Simulation summary

compound & system & method & remark & O 1s BE shift (initial state only) vs. mean O BE of the defect-free film [eV] & initial-state O 1s core-level binding energy shift relative to the same atom in the defect-free structure [eV] \\
\hline
non-crystalline InGaZnO₄ formed by cooling at 270 kelvin per picosecond & O atom (bonded to 2 In, 1 Ga and 1 Zn; 2.51 Å from the defect) at interstitial H (charge -1; as a hydroxyl; nearest metals Ga at 2.4 Å, In at 2.6 Å, In at 2.6 Å, Zn at 3.0 Å and Ga at 3.2 Å) & r2SCAN & not checked against measurements; a learned potential made the glass; it may ionize in a larger cell; metals trap two of the electrons, and in HSE06 such forms are almost never as stable as charge +1; includes a lasting rearrangement of the glass; without the cell's charged background, about 0.2 eV higher per unit of positive charge; with the core hole its sign may differ & -0.08 & -0.02 \\